Computed values

r2SCAN gives Zr8Pt2AgAu in I4/mmm a volume of 20.6 Å^3/atom.